First-principles data

Hf<sub>2</sub>TiN<sub>3</sub> (No. 12), uniaxial strain ε = +1.2% along [001]
functional: DFT (PBE)
maximum first-shell bond length around hafnium: 2.293 angstrom
mean lateral strain ε<sub>lat</sub>: -0.311 %

Sn3HfF10 (Pmmm), at 12 GPa
functional: DFT (PBE)
maximum first-shell bond length around hafnium: 2.150 angstrom
dilatation ΔV/V: -11.24 %

HfZrO4 (P21), +2.4% biaxial strain in the (001) plane
functional: DFT (PBEsol)
maximum first-shell bond length around hafnium: 2.257 angstrom
perpendicular strain ε<sub>⊥</sub> along the (001) normal: -1.624 %

Hf<sub>2</sub>TiS<sub>3</sub>Se<sub>3</sub> (No. 8), -1.5% equibiaxial strain in (001)
functional: r2SCAN+D3(BJ)
maximum first-shell bond length around hafnium: 2.637 angstrom
perpendicular strain ε<sub>⊥</sub> along the (001) normal: 0.699 %

HfTiN2 (Pmmn), +0.75% biaxial strain in the (001) plane
functional: DFT (PBE)
maximum first-shell bond length around hafnium: 2.262 angstrom
perpendicular strain ε<sub>⊥</sub> along the (001) normal: -0.460 %

HfTiSi2 (Pmc21), -1.2% uniaxial strain along [100]
functional: DFT (PBEsol)
maximum first-shell bond length around hafnium: 2.852 angstrom
mean lateral strain ε<sub>lat</sub>: 0.370 %

HfCoNi<sub>2</sub>Si<sub>4</sub> (No. 6), uniaxial strain ε = -0.8% along [100]
functional: DFT (PBE)
maximum first-shell bond length around hafnium: 3.470 angstrom
mean lateral strain ε<sub>lat</sub>: 0.296 %

hafnium(IV) silicate (No. 65), -2% equibiaxial strain in (001)
functional: DFT (PBE)
maximum first-shell bond length around hafnium: 2.063 angstrom
perpendicular strain ε<sub>⊥</sub> along the (001) normal: 1.383 %

TiW<sub>2</sub>HfSi<sub>4</sub> (No. 25)
functional: DFT-LDA
maximum first-shell bond length around hafnium: 2.969 angstrom

HfTiGe<sub>2</sub> (No. 65), uniaxial strain ε = -1.5% along [010]
functional: DFT (PBE)
maximum first-shell bond length around hafnium: 3.115 angstrom
mean lateral strain ε<sub>lat</sub>: 0.335 %

MgHfSi2O7 (C2), +3% uniaxial strain along [010]
functional: DFT (PBE)
maximum first-shell bond length around hafnium: 2.138 angstrom
mean lateral strain ε<sub>lat</sub>: -0.936 %

Hf<sub>5</sub>N<sub>5</sub>O<sub>2</sub> (No. 12), uniaxial strain ε = -0.5% along [010]
functional: r2SCAN meta-GGA
maximum first-shell bond length around hafnium: 2.387 angstrom
mean lateral strain ε<sub>lat</sub>: 0.106 %